Calculations on CaCd2Zn2Te5 (R3m, #160) with HSE yield a lowest zone-center optical phonon frequency (negative if imaginary) of 13.90 cm⁻¹.

With r2SCAN+D3(BJ), we obtain for PtSeTe (P-3m1, #164) (-2.25% uniaxial strain along [1-100]) a lowest zone-center optical phonon frequency (negative if imaginary) of 34.52 cm⁻¹.